1. diffusion of the pair of substitutional P and a vacancy on Cu sites along the (112)[1-10] symmetric tilt grain boundary in θ-CuAl2: r²SCAN (remark: not checked against measurements; the defect's lowest form includes an antisite, and might come apart) defect segregation energy with respect to bulk CuAl2 (negative = bound) -0.61 eV